Simulation summary

Ni(tmeda)Cl adsorbed on Al/Ni-terminated NiAl(110), tmeda: tetramethylethylenediamine
functional: rev-vdW-DF2
remark: some starts fell apart, so it may be short-lived
minimum adsorbate–surface Ni–Al distance: 2.31 angstrom
shortest adsorbate-surface Ni-Ni bond length: 2.55 angstrom
minimum adsorbate–surface N–Al distance: 2.28 angstrom
minimum adsorbate–surface Cl–Ni distance: 2.35 angstrom
length of the longest C-N bond within the adsorbed species: 1.49 angstrom
d(C–C) in the adsorbate: 1.52 angstrom